FeCo$_{2}$Pd$_{2}$Pt (space group Cm, monoclinic) by SevenNet-l3i5 (machine-learned potential) → formation energy 0.0 eV per atom
Pb$_{2}$RuBiO$_{6}$ (space group P2$_{1}$/c, monoclinic) by r2SCAN+rVV10 (remark: not the ground state; doubtful: it includes the strain energy of another functional's geometry) → formation energy -1.2 eV per atom
AgTaO3 (space group P4/mbm), (100) surface, 5.5 Å film by PBEsol → surface energy per unit area 0.9 J/m²
TaTe5 (space group Cmcm) by HSE06+D3(BJ) → density of states within about 0.4 eV of the Fermi energy 0.391 states/eV per atom
B$_{5}$PAs$_{2}$Sb$_{2}$ (space group Imm2, orthorhombic) by MS-PBEl → electron effective mass m* 0.38 m₀
KIrS$_{2}$ (space group R3m, rhombohedral), (11$\bar{2}$0) slab, 16.6 Å thick by optB86b-vdW → electron affinity (EA) 3.1 eV
CdHgTe2 (space group Pnma), (100) surface, 11.6 Å film by PBEsol → mean nearest-neighbour (NN) spacing 2.743 Å, geometric slab thickness excluding atomic radii 10.20 Å, shortest interatomic contact 2.703 Å
Ca$_{3}$WO$_{6}$ (space group R$\bar{3}$, rhombohedral), S$_{O}$ defect (site 2 of 2), 1 of 24 replaced by PBEsol → substitution energy 3.0 eV
Ta$_{4}$Co$_{5}$ (space group I4/mmm, tetragonal) by EAM (force field) → bulk modulus K 207 GPa
Sr$_{2}$YScAg$_{2}$S$_{2}$Se$_{4}$ (space group C2/m, monoclinic) by PBEsol → longitudinal sound speed in the polycrystalline material 4.254 km s⁻¹, transverse elastic wave velocity in the polycrystal 2.392 km s⁻¹, θ$_{D}$^el 279.3 K
TaPd$_{8}$ (space group I4/mmm, tetragonal), (100) slab, 16.5 Å thick by PBEsol → surface energy per unit area 2.1 J/m²
Y$_{3}$Co$_{3}$In (space group Cmcm, orthorhombic) by r²SCAN → density of states within about 0.4 eV of the Fermi energy 0.846 states/eV per atom, spin polarization around the Fermi energy -26.94 %, largest on-site spin moment 1.325 μB
Ni$_{5}$Ge$_{3}$ (space group P6$_{3}$/mcm, hexagonal), neutral V$_{Ni}$ defect (5-fold site), supercell size: 32 atoms by LDA → density of states within about 0.4 eV of the Fermi energy 0.446 states/eV per atom
hexagonal Ga$_{2}$S$_{3}$, Mn$_{Ga}$ defect (site 1 of 2), 1 of 12 replaced by LDA (remark: doubtful: it includes the strain energy of another functional's geometry) → substitution energy 1.9 eV
AmSb (space group R$\bar{3}$m, rhombohedral) by HSE06 → density of states within about 0.4 eV of the Fermi energy 0.783 states/eV per atom, largest on-site spin moment 6.425 μB
ScRh$_{2}$Ni (space group P4/mmm, tetragonal), Ag$_{Rh}$ defect, 1 of 16 replaced by r²SCAN → density of states within about 0.4 eV of the Fermi energy 0.985 states/eV per atom
MgHg$_{2}$Te$_{3}$ (space group Imm2, orthorhombic), Be$_{Mg}$ defect, 1 of 5 replaced by HSE06 → calculated width of the largest electronic gap close to E$_{F}$ 0.928 eV, calculated energy gap between occupied and unoccupied states 0.928 eV
Hf2ZrTiSe8 (space group P2/m) by HSE06+D3 → lattice constant a 8.951 Å, cell length b 3.700 Å, c 8.989 Å, ρ$_{calc}$ 6.291 g cm⁻³, mean nearest-neighbour (NN) spacing 2.616 Å, conventional unit cell angle β 91.02 °
Na2H4AlO4Cl (space group P4/nmm), neutral Na vacancy, 48-atom cell, from the pure elements by HSE06 (remark: doubtful: it includes the strain energy of another functional's geometry) → E$_{form}$ 6.3 eV
A15 Nb$_{3}$Pt (space group Pm$\bar{3}$n, cubic), Pb$_{Nb}$ defect, 16.7% Pb substitution by r²SCAN → density of states within about 0.4 eV of the Fermi energy 0.806 states/eV per atom
TaWMo$_{2}$ (space group Immm, orthorhombic), (010) slab, 6.7 Å thick by PET-OMat-S (machine-learned potential) → surface energy per unit area 2.9 J/m²
MgBeZnTe$_{3}$ (space group P3m1, trigonal), (11$\bar{2}$0) slab, 10.6 Å thick by r²SCAN → valence band maximum below the vacuum level 5.6 eV
AgBC$_{4}$N$_{4}$ (space group P$\bar{4}$3m, cubic), F$_{C}$ defect, 1 of 12 replaced by B1WC (remark: doubtful) → calculated width of the largest electronic gap close to E$_{F}$ 1.946 eV
Co$_{3}$CuAl$_{3}$ (space group R3m, rhombohedral), Hg$_{Al}$ defect (next to 6 Al and 6 Co), 8.33% Hg substitution by optPBE-vdW → density of states within about 0.4 eV of the Fermi energy 0.768 states/eV per atom, spin polarization around the Fermi energy -38.10 %, largest on-site spin moment 1.653 μB